First-principles data

Ti5Ga2Sn in Fmmm, Al substituting for Sn, 1 in 4 by HSE => ΔE_sub 0.45 eV
B12 Ba1 Y1 in P4/mmm, No. 123, oxygen replacing boron (site 1 of 3), 1 in every 24 substituted by r2SCAN+rVV10 (remark: doubtful: it includes the strain energy of another functional's geometry) => ΔE_sub -0.50 eV
φ-AgIn2 in I4/mcm, Nb substituting for In, 1 in 16 by HSE => ΔE_sub 1.89 eV
A15 V3Ge in Pm-3n, No. 223, magnesium replacing germanium, 1 in every 8 substituted by DFT-LDA (remark: doubtful: it includes the strain energy of another functional's geometry) => ΔE_sub 3.53 eV
C4 Hf4 Nb1 in I4/m, No. 87, vanadium replacing niobium, 1 in every 4 substituted by GGA-PBEsol => ΔE_sub 0.66 eV
NbS2, Bi substituting for Nb in a sheet, 1 in 12 by GGA-PBEsol => ΔE_sub 3.62 eV
CaZnIn in Pnma, Ga substituting for In, 1 in 8 by r²SCAN => ΔE_sub 0.03 eV
V2GaC in P63/mmc, Si substituting for Ga, 1 in 8 by DFT-LDA (remark: doubtful: it includes the strain energy of another functional's geometry) => ΔE_sub -0.17 eV